## Fe₄Co₈In₃Ga (space group Pm-3m, cubic)
OFR2 results
remark: doubtful: it includes the strain energy of another functional's geometry
ΔE_mix vs. Fm-3m FeCo₂Ga and Fm-3m FeCo₂In: 5.525 meV atom⁻¹